An In atom (bonded to 6 O at 2.14 to 2.24 Å) in amorphous InGaZnO4 cooled from the melt at 270 K/ps (defect-free, quenched sample 3) was studied in LAK on r²SCAN geometries (remark: such values missed their lab check, which had only other elements; a learned potential made the glass), where its nuclear quadrupole interaction constant C_Q(¹¹⁵In) equals -81 MHz.